Calculated properties

Formula; Symmetry; Case; Functional; Remark; Result
BiIn3S4; Cc, No. 9; Fe_i center; the study of a defect (r²SCAN+rVV10, against HSE06's band edges); -; "defect formation energy for a midgap Fermi level, minimized over the allowed atomic chemical potentials 0.57 eV; energy to form the interstitial from its elemental reservoir at a mid-gap Fermi level 0.55 eV"
EuPd2Al3; P6/mmm, No. 191; -; DFT-r2SCAN; -; E_f -0.80 eV atom⁻¹
HgN3; P21/c; -; r²SCAN+rVV10; -; "density 6.39 g/cm³; formation energy ΔE_cp relative to the most competing phases 567 meV/atom; cohesive energy E_c 3.25 eV atom⁻¹"
PtSbI; P42/mmc, No. 131; -; r²SCAN+rVV10; -; magnetic moment per atom 0.00 μ_B/atom
ZnAlSbTe; R3m, No. 160; (11-20) facet; DFT-r2SCAN; -; E_vac − E_VBM 5.23 eV
perovskite-type LuRh3B; -; (110) facet; r²SCAN+rVV10; -; specific surface energy 2.63 J/m2
Cd2Ir2O7 pyrochlore; -; neutral V_O center; DFT-PBEsol; -; M_tot(with vacancy) − M_tot(pristine) 0.00 μ_B
C6O3N6; P63/m, No. 176; -; an optimally tuned hybrid; -; theoretical E_g 4.98 eV
Sr3Te4; C2/m, No. 12; -; DFT-HSE06; -; "theoretical lowest direct bandgap 1.05 eV; theoretical E_g^SOC 0.58 eV"
high carnegieite (NaAlSiO4); -; -; r²SCAN+rVV10; -; magnetic moment per atom 0.00 μ_B/atom
ScTi3O; Pm-3m; -; DFT-r2SCAN; -; E_f -1.07 eV atom⁻¹
Ba4MnTiO8; Cmmm, No. 65; -; r²SCAN+U; -; mean atomic volume 14.9 Å³ per atom
Li5Ni3Ti2O10; P-1, No. 2; -; r²SCAN+U; -; "shear modulus G 84 GPa; Young's modulus of elasticity 210 GPa"
silicon(IV) oxide (SiO2); I-42d, No. 122; Li_i center; DFT-r2SCAN; may include the filling of a band; "interstitial lithium binding energy -1.64 eV; single-Li insertion potential -1.64 V"
BeZnGe2As4; I-4, No. 82; (211) facet; DFT-r2SCAN; -; specific surface energy 0.90 J/m2
PrAgAl; Pnma, No. 62; -; DFT-r2SCAN; -; "shear modulus G 27 GPa; Young's modulus of elasticity 70 GPa"
HfSn2F8; C2/m, No. 12; -; DFT-HSE06; -; theoretical lowest direct bandgap 5.39 eV
LiIrAl2; Fm-3m, No. 225; (111) facet; DFT-r2SCAN; -; work function φ 3.36 eV
CuHg2GaTe4; I-42m; -; r²SCAN+rVV10; -; theoretical lowest direct bandgap 0.06 eV
NiSn3Ge8Te12; P1; -; r²SCAN+rVV10; -; mean atomic volume 28.1 Å³ per atom
Zn3BeO4; Pmn21, No. 31; elements: metals; DFT-HSE06; -; minimum site-exchange energy of two unlike atoms 0.60 eV
AgCoF6; P-1, No. 2; -; r²SCAN+U; -; "shear modulus G 19 GPa; Young's modulus of elasticity 46 GPa"
AgPd2F5; C2/m; -; DFT-HSE06; -; theoretical E_g 2.36 eV
HoAgSeS; P3m1, No. 156; -; r²SCAN+rVV10; -; mean atomic volume 24.3 Å³ per atom